According to r2SCAN, the S-for-N substitution at a threefold N bonded to two Ga and one Al, close to the interface between SiO2 and the polar faces of Al0.25Ga0.75N (1.1 Å into the Al0.25Ga0.75N from interface 2, the N face, (000-1), of Al0.25Ga0.75N against SiO2) (remark: one site in one model; shallow levels aren't counted) has a stable charge state q for EF anywhere in the Al0.25Ga0.75N band gap of 0.00 e.